The (001) surface of HfPd8Al2 [Immm] (6.1 Å film) was studied in PBEsol, where its electronic DOS in a window of about ±0.2 eV centered on the Fermi energy equals 0.429 states/eV per atom.